slab model of the orthorhombic Pca21 ZrO₂ (011) surface (free-standing, 8 cation layers), c as polar axis, peroxo groups on both surfaces from 3 additional O per 38 Å² on each
functional: r²SCAN+rVV10
remark: not checked against measurements
average bond length of 3-fold coordinated O at the negative polar surface: 2.09 Å
average Bader charge of O bonded to 3 cations at the negative polar face: -1.28 e
mean bond length of peroxide O bound to 1 cation (at the polarization's negative face): 2.02 Å
mean Bader charge of peroxide O bound to 1 cation (at the polarization's negative face): -0.54 e
mean bond length of peroxide O bound to 2 cations (at the polarization's negative face): 2.29 Å
mean Bader charge of peroxide O bound to 2 cations (at the polarization's negative face): -0.57 e

slab model of the orthorhombic Pca21 Hf₀.₅Zr₀.₅O₂ (111) surface (free-standing, 3 cation layers), c as the polar axis, Hf layers alternating with Zr layers, each surface carrying 4 adsorbed H₂O per 45 Å²
functional: r²SCAN+rVV10
remark: not checked against measurements
mean M–(μ_3-O) bond distance on the face with positive bound charge: 2.12 Å
mean Bader charge qB of μ_3-O at the surface on the positive side of the polarization: -1.32 e
mean M–(μ_4-O) bond distance on the face with positive bound charge: 2.20 Å
mean Bader charge qB of μ_4-O at the surface on the positive side of the polarization: -1.34 e
d_avg(OH–cation) for 1-coordinate OH at the positive polar surface: 2.13 Å
average QTAIM charge of OH with 1 cation neighbor at the surface with positive polarization charge: -0.71 e